DFT results

Sn4La2LiNaO12 (Pm)
functional: MACE-MPA-0 (machine-learned potential)
arithmetic mean of the Voigt and Reuss shear moduli: 72.50 GPa
VRH-averaged elastic modulus E: 183.2 GPa
ν (Hill average): 0.263
longitudinal wave velocity of the polycrystalline aggregate: 6.053 km s⁻¹
transverse elastic wave velocity in the polycrystal: 3.431 km s⁻¹
θ_D from elastic constants: 481.4 K

ordered Mg0.5Zn0.5O (Cm)
functional: MACE-MPA-0+D3(BJ) (machine-learned potential)
arithmetic mean of the Voigt and Reuss shear moduli: 42.24 GPa
VRH-averaged elastic modulus E: 114.6 GPa

La3Ge2N3O4 (Immm)
functional: MACE-MPA-0 (machine-learned potential)
arithmetic mean of the Voigt and Reuss shear moduli: 78.68 GPa
VRH-averaged elastic modulus E: 202.1 GPa
ν (Hill average): 0.284
longitudinal wave velocity of the polycrystalline aggregate: 6.075 km s⁻¹
transverse elastic wave velocity in the polycrystal: 3.334 km s⁻¹
θ_D from elastic constants: 469.9 K

rock salt InTe
functional: PET-MAD-S 1.6 (machine-learned potential)
arithmetic mean of the Voigt and Reuss shear moduli: 14.71 GPa
VRH-averaged elastic modulus E: 39.32 GPa
elastic stiffness constant C11: 71.50 GPa
elastic stiffness constant C12: 24.52 GPa
elastic stiffness constant C44: 10.65 GPa
ν (Hill average): 0.337

Ni9Fe2Mn (P-3m1)
functional: MEAM (force field)
arithmetic mean of the Voigt and Reuss shear moduli: 82.37 GPa
VRH-averaged elastic modulus E: 214.7 GPa
elastic stiffness constant C11: 303.9 GPa
elastic stiffness constant C12: 126.0 GPa
elastic stiffness constant C13: 113.1 GPa
elastic stiffness constant C33: 321.4 GPa

ZnHg2STe2 (P3m1)
functional: DFT (PBEsol)
arithmetic mean of the Voigt and Reuss shear moduli: 16.21 GPa
VRH-averaged elastic modulus E: 43.76 GPa
elastic stiffness constant C11: 74.03 GPa
elastic stiffness constant C12: 36.01 GPa
elastic stiffness constant C13: 33.17 GPa
elastic stiffness constant C33: 86.13 GPa

Au2CaSe4 (I41/a)
functional: MACE-MPA-0 (machine-learned potential)
arithmetic mean of the Voigt and Reuss shear moduli: 11.45 GPa
VRH-averaged elastic modulus E: 31.62 GPa
elastic stiffness constant C11: 52.80 GPa
elastic stiffness constant C12: 30.24 GPa
elastic stiffness constant C13: 40.82 GPa
elastic stiffness constant C33: 88.47 GPa

AlMn3Ir4 (Im-3m)
functional: MACE-MPA-0 (machine-learned potential)
arithmetic mean of the Voigt and Reuss shear moduli: 83.14 GPa
VRH-averaged elastic modulus E: 224.6 GPa
elastic stiffness constant C11: 291.8 GPa
elastic stiffness constant C12: 230.7 GPa
elastic stiffness constant C44: 158.1 GPa

Ir3PtGe4 (Pm)
functional: PET-OMat-S (machine-learned potential)
arithmetic mean of the Voigt and Reuss shear moduli: 68.61 GPa
VRH-averaged elastic modulus E: 180.6 GPa

diamond-cubic Ge, external pressure of 8 GPa
functional: GFN1-xTB (tight binding)
arithmetic mean of the Voigt and Reuss shear moduli: 32.54 GPa
VRH-averaged elastic modulus E: 88.81 GPa
elastic stiffness constant C11: 140.5 GPa
elastic stiffness constant C12: 93.74 GPa
elastic stiffness constant C44: 40.59 GPa
lab value: Ge (Fd-3m) at ambient pressure: shear modulus 54.8 GPa, Young's modulus 132 GPa, C11 129.2 GPa (single crystal, 273 K, high purity), C12 48.23 GPa (single crystal, 298 K), C44 67 GPa (single crystal, 293 K, ultrasonic)

CoSrSO (Cmcm)
functional: MACE-MPA-0 (machine-learned potential)
remark: not the ground state
arithmetic mean of the Voigt and Reuss shear moduli: 30.11 GPa
VRH-averaged elastic modulus E: 78.40 GPa

Mo5Nb3 (C2/m)
functional: PET-MAD-S 1.6 (machine-learned potential)
arithmetic mean of the Voigt and Reuss shear moduli: 70.54 GPa
VRH-averaged elastic modulus E: 183.8 GPa